Simulation summary

r²SCAN run on HfZrO4 (Pc), interstitial H next to interstitial O, polar orthorhombic phase, Hf and Zr in alternate (001) planes, charge -1, on the O site with 2 Hf at 2.04 to 2.14 Å and 1 Zr at 2.17 Å finished: Bader charge of O (mean over 2 atoms 2.8 Å from the defect's centre, the higher in value of 2 sorts there) = -1.29 e, Bader charge of Zr (one atom 2.9 Å from the defect's centre) = 2.67 e, Bader charge of O (one atom 3.5 Å from the defect's centre) = -1.31 e, Bader charge of O (one atom 3.6 Å from the defect's centre) = -1.35 e, Bader charge of O (one atom 3.7 Å from the defect's centre) = -1.31 e, Bader charge of Zr (one atom 3.8 Å from the defect's centre) = 2.66 e
r²SCAN on r²SCAN+rVV10 geometries run on α-cristobalite SiO2(101) with 4.9 single silanols per nm², O atom (in C2HO3Ru; bonded to C; one of 2 alike) of the adsorbed product of the step O-Ru(C5H5)(CO)2* + H2O → O-Ru(OH)(CO)2* + CpH (earlier: RuCpEt(CO)2 binds at O-H and loses Et as C2H6), coverage 0.61 per nm² (remark: the product may have lower forms) finished: Bader charge of O (ground state) = -1.10 e, Bader charge of O (with the core hole, counting its charge) = -0.64 e, adsorbate's gain of Bader electrons with the core hole (which overstates the charge transfer) = 0.26, range of the initial-state O 1s shifts over the like atoms (highest less lowest) = 0.18 eV
r²SCAN run on Cu (Fm-3m), O migration by the interstitial mechanism, at the highest saddle for diffusion in three dimensions, O next to 4 Cu finished: Bader charge of O = -1.06 e, Bader volume of O = 8.7 Å³
r²SCAN on r²SCAN+rVV10 geometries run on clean W(110), O atom (in C2H5O; bonded to C, and to W of the surface) of reacted Si(OEt)4 (split into C6H15O3Si (on W) and C2H5O (on W)), surface coverage 0.88 nm⁻² (remark: other products may be lower) finished: Bader charge of O (ground state) = -1.15 e, Bader charge of O (with the core hole, counting its charge) = -0.73 e, adsorbate's gain of Bader electrons with the core hole (which overstates the charge transfer) = 0.57
r²SCAN on r²SCAN+rVV10 geometries run on bare InP(110), O atom (bonded to C, and to In of the surface; accepting an H bond from O) of intact adsorbed acetylacetone (enol), coverage 0.68 per nm² (remark: less sure, as electrons probably drifted into a level that the hole pulls down) finished: Bader charge of O (with the core hole, counting its charge) = -0.76 e, adsorbate's gain of Bader electrons with the core hole (which overstates the charge transfer) = 0.26
r²SCAN on r²SCAN+rVV10 geometries run on hydroxylated anatase TiO2(001) at a terminal OH coverage of 4.7 nm⁻², surface O atom (bonded to H and 2 Ti; 1.1 Å below the adsorbate-free surface's top heavy atom) beside reacted MoF6 (split into F5MoO (with O from the slab, on Ti) and F (on Ti)), surface coverage 0.78 nm⁻² (remark: the real surface's full reconstruction is left out; other products may be lower) finished: Bader charge of O (ground state) = -1.26 e, Bader charge of O (with the core hole, counting its charge) = -0.81 e
r²SCAN run on wurtzite ZnO (P63mc), F on O's site next to a vacancy of O, charge +1, atom: O with 4 Zn at 1.93 to 2.00 Å, 3.1 Å from the defect finished: Bader charge of O (ground state) = -1.26 e, change in the Bader charge of O (from the perfect crystal) = 0.01 e
r²SCAN on r²SCAN+rVV10 geometries run on bare α-Al2O3(0001), surface O atom (bonded to H and 3 Al; donating an H bond to O; 0.1 Å below the adsorbate-free surface's top heavy atom) beside reacted CF3COOH (split into C2F3O2 (on Al) and H (on O)), coverage 0.73 per nm² (remark: other products may be lower) finished: Bader charge of O (ground state) = -1.58 e, Bader charge of O (with the core hole, counting its charge) = -0.95 e
r²SCAN run on TaN(001)/amorphous Al2O3/TaN(001) with an excess of 4.8 O atoms nm⁻², added O atom (bonded to 4 Ta at 2.02 to 2.05 Å; 3.3 Å into the electrode from the electrode's outer plane) at interstitial O (3.3 Å into the electrode from the electrode's outer plane) in a stack (remark: one small model of the interface; the stack has a lower, rebuilt form; includes a wider rearrangement of the stack) finished: Bader charge of O (ground state) = -1.27 e
r²SCAN run on hexagonal La2O3, C_O, charge -2, on the O site with 6 La at 2.73 Å, atom: O with 4 La at 2.33 to 2.39 Å, 3.2 Å from the defect finished: Bader charge of O (ground state) = -1.36 e, change in the Bader charge of O (from the perfect crystal) = 0.00 e
r²SCAN run on rhombohedral LaAlO3, N_O, q = +3 finished: Bader charge of O (mean over 2 atoms 2.8 Å from the defect's centre) = -1.57 e, Bader charge of O (one atom 2.9 Å from the defect's centre) = -1.56 e, Bader charge of O (one atom 3.0 Å from the defect's centre) = -1.56 e, Bader charge of O (mean over 2 atoms 3.2 Å from the defect's centre) = -1.56 e, Bader charge of La (one atom 3.2 Å from the defect's centre) = 2.17 e, Bader charge of La (one atom 3.3 Å from the defect's centre) = 2.15 e
r²SCAN on r²SCAN+rVV10 geometries run on clean MgO(100), surface O atom (bonded to 5 Mg, and to O of the adsorbate; 0.1 Å below the adsorbate-free surface's top heavy atom) beside adsorbed atomic O, surface coverage 0.71 nm⁻² finished: Bader charge of O (ground state) = -0.99 e
r²SCAN run on Al (Fm-3m), (111) cleavage with O occupying interstitial sites on the fracture plane, O coverage 3.63 atoms nm⁻² or 1 per 4 primitive 1×1 cells, no net cell charge, cleavage through a 2.30 Å interlayer gap, O on the relaxed free surface after separation finished: Bader charge of O = -1.77 e, shortest O-Al distance = 1.84 Å, height of O above the outermost host atom = 0.76 Å
r²SCAN on r²SCAN+rVV10 geometries run on amorphous HfO2 surface at a coverage of 6.7 OH per nm², O atom (bonded to H and C; donating an H bond to O) of intact adsorbed EtCOOH, surface coverage 0.84 nm⁻² (remark: one small patch, and a learned potential made the glass) finished: Bader charge of O (ground state) = -1.26 e, Bader charge of O (with the core hole, counting its charge) = -0.75 e, adsorbate's gain of Bader electrons with the core hole (which overstates the charge transfer) = 0.17
r²SCAN run on InGaZnO4 (P2/m), (F_i–F_i) defect complex, ordered Ga and Zn rows, Q = 0, site: O, coordination: 2 × Ga (d = 1.89–1.90 Å) + 2 × Zn (d = 1.99–2.34 Å) finished: Bader charge of O (one atom 1.6 Å from the defect's centre) = -0.69 e, Bader charge of Ga (one atom 2.1 Å from the defect's centre, the lower in value of 2 sorts there) = 1.95 e, Bader charge of Ga (one atom 2.1 Å from the defect's centre, the higher in value of 2 sorts there) = 2.02 e, Bader charge of Zn (one atom 2.3 Å from the defect's centre) = 1.35 e, Bader charge of O (one atom 2.6 Å from the defect's centre) = -1.30 e, Bader charge of Zn (one atom 2.6 Å from the defect's centre) = 1.34 e
r²SCAN run on an extra O atom in amorphous Ta50Si20N30, in one cell, at the highest saddle of the easiest endless path, with nearby atoms Ta 1.96, Ta 1.96, Ta 1.97 Å away (remark: a learned potential made the glass) finished: Bader charge of O = -1.24 e, rough partial volume of O = 10.6 Å³, largest displacement of a host atom (one of Ta) = 0.32 Å
r²SCAN run on bixbyite In2O3, (V_O–Ga_In) defect complex, charge state +2, at the In site coordinated by 6 O at 2.13–2.23 Å finished: Bader charge of O (one atom 3.3 Å from the defect's centre) = -1.27 e, Bader charge of O (mean over 2 atoms 3.4 Å from the defect's centre) = -1.28 e, Bader charge of O (one atom 3.8 Å from the defect's centre) = -1.28 e, Bader charge of O (mean over 2 atoms 4.3 Å from the defect's centre) = -1.28 e, Bader charge of In (one atom 4.3 Å from the defect's centre) = 1.94 e
r²SCAN run on cubic Y2O3 (Ia-3), vacancy of Y next to interstitial H, charge -2, on the Y site with 6 O at 2.25 to 2.33 Å, atom: O with 3 Y at 2.13 to 2.22 Å, 2.6 Å from the defect finished: Bader charge of O (ground state) = -1.42 e, change in the Bader charge of O (from the perfect crystal) = 0.05 e
r²SCAN on r²SCAN+rVV10 geometries run on Mo(110)-(2×1) with 0.5 ML of O in threefold hollow sites, surface O atom (bonded to 3 Mo, and to Si of the adsorbate; 0.3 Å above the adsorbate-free surface's top heavy atom) beside reacted SiMe3(OEt) (split into C3H9Si (on O) and C2H5O (on Mo)), surface coverage 0.89 nm⁻² (remark: other products may be lower) finished: Bader charge of O (ground state) = -1.43 e, Bader charge of O (with the core hole, counting its charge) = -0.91 e
r²SCAN run on diamond-cubic Ge (Fd-3m), Si on Ge's site next to interstitial O, at the measured lattice, charge 0, atom: O with 1 Si at 1.61 Å and 1 Ge at 1.79 Å, part of the defect finished: Bader charge of O (ground state) = -1.48 e
r²SCAN run on Ru (P6_3/mmc), migration of the oxygen interstitial, highest saddle point on the [001] migration path, O adjacent to 3 Ru finished: Bader charge of O = -0.93 e, Bader volume of O = 7.1 Å³
r²SCAN on r²SCAN+rVV10 geometries run on OH/4H-SiC(0001) (1 OH on every top-layer Si), surface O atom (bonded to H and Si, and to Al of the adsorbate; donating an H bond to O; 0.1 Å above the adsorbate-free surface's top heavy atom) beside intact adsorbed AlMe2Cl, surface coverage 1.02 nm⁻² (remark: an idealized termination) finished: Bader charge of O (ground state) = -1.57 e, Bader charge of O (with the core hole, counting its charge) = -0.96 e
r²SCAN run on m-phase HfO2(010) film between TiN(001) contacts, O atom (bonded to 1 Ti at 2.02 Å and 2 Hf at 2.02 to 2.09 Å; 2.7 Å from the defect's centre; 2.0 Å into the monoclinic HfO2(010) from the electrode's outer plane) at C on O's site (2.2 Å into the monoclinic HfO2(010) from the electrode's outer plane) in a stack (remark: one small model of the interface; the stack has a lower, rebuilt form; includes a wider rearrangement of the stack) finished: Bader charge of O (ground state) = -1.28 e, gain of electrons on the atom with a core hole (in the bands within about 1 eV of the Fermi level) = -0.01
r²SCAN run on one oxygen atom introduced into the amorphous Ir45Ta55 structure, most stable site in one supercell, with Ta atoms at 2.05, 2.07, 2.08 and 2.10 Å (remark: a learned potential made the glass) finished: Bader charge of O = -1.33 e, rough partial volume of O = 9.8 Å³, largest displacement of a host atom (one of Ta) = 0.40 Å